Calculated properties

Mn₅Ni (#189) was studied in PET-OMat-S (machine-learned potential), where its mean atomic volume equals 11 Å³ per atom.

Sn₃Ga (#221) was studied in MACE-MPA-0 (machine-learned potential), where its modulus of rigidity (Hill average) equals 8.34 GPa, its E_VRH equals 23.82 GPa, its c11 equals 58.66 GPa, its c12 equals 53.04 GPa, its c44 equals 16.61 GPa and its VRH Poisson's ratio equals 0.428.

Within HISS, HfIrIn₅ (#123) is found to have a compression modulus of 105 GPa.

Ni₃ZnO₇ (#148) was studied in hybrid DFT (HSE06), where its lattice constant a equals 7.345 Å, its cell parameter along the c axis equals 14.31 Å, its crystallographic density Dx equals 5.266 g/cm³, its average distance from each atom to its closest neighbor equals 1.841 Å, its distance from zinc to the closest atom in its first coordination shell equals 1.951 Å and its longest Zn bond length in the first coordination shell equals 1.989 Å.